First-principles data

Rb₇Mn₂I₁₁ (#5) by r²SCAN+U+rVV10 (remark: the magnetic order is undecided) -> magnetic moment per atom 0.0 μB/atom